Simulation summary

Within HISS, Sn on Ga's site near the interface of amorphous Al2O3 on amorphous InGa3Zn2O8 (0.7 Å into the amorphous InGa3Zn2O8 from interface 1) (remark: one site in one model; one charge is only metastable; the glass itself may hold the carrier; the same calculation in HSE06 missed its lab check) is found to have an E_t − E_v (+1/0), a-InGa3Zn2O8 of 4.04 eV.

Within TASK, an O vacancy whose neighbors include 2 N in place of 2 O, near the interface of a-HfO2 on a-InGa3Zn2O8 (0.7 Å from interface 1 on the amorphous InGa3Zn2O8 side) (remark: one site in one model; the defect moves or rebonds away from this site; includes a wider rearrangement of the stack; the same calculation in HSE06 missed its lab check) is found to have an E_t − E_v (+4/+3), a-InGa3Zn2O8 of 1.22 eV, an E_t − E_v (+3/+2), a-InGa3Zn2O8 of 1.49 eV, an E_t − E_v (+3/0), a-InGa3Zn2O8 of 1.32 eV and an E_t − E_v (+2/0), a-InGa3Zn2O8 of 1.23 eV.